DFT results

1. hexagonal WNbSe2Te2 in P-6m2, neutral selenium vacancy, 24-site supercell, all Δμ = 0 relative to the elemental phases: LDA (remark: doubtful: it includes the strain energy of another functional's geometry) formation energy E_f 4.08 eV
2. rock-salt RbH in Fm-3m, neutral H vacancy, 32-atom cell, H-rich: LDA (remark: doubtful: it includes the strain energy of another functional's geometry) formation energy E_f 0.81 eV
3. hcp iridium, neutral oxygen at an interstitial site, 36-site supercell, all Δμ = 0 relative to the elemental phases: SevenNet-l3i5 (machine-learned potential) formation energy E_f 3.18 eV
4. trigonal Mo2W2NbC5 in P3m1, neutral tungsten vacancy (site 2 of 2), 40-site supercell, all Δμ = 0 relative to the elemental phases: PBEsol formation energy E_f 6.28 eV
5. orthorhombic Al4P3As in Amm2, neutral copper at an interstitial site, 32-site supercell, all Δμ = 0 relative to the elemental phases: r²SCAN formation energy E_f 2.09 eV
6. monoclinic NaSi2N3 in Cm, neutral nitrogen vacancy (5-fold site), 36-site supercell, all Δμ = 0 relative to the elemental phases: PBEsol (remark: doubtful: it relaxed to a cell whose proportions differ from the given one's by over 8%) formation energy E_f 4.93 eV
7. rhombohedral Mg2SSe in R3m, neutral selenium antisite on the sulfur site (site 2 of 2), 32-site supercell, all Δμ = 0 relative to the elemental phases: SevenNet-0 (machine-learned potential) formation energy E_f 0.30 eV
8. In2GaS4 in P3m1, neutral In vacancy (4-fold site), 28-atom cell, from the pure elements: RPBE+D3 (remark: doubtful: it includes the strain energy of another functional's geometry) formation energy E_f -1.11 eV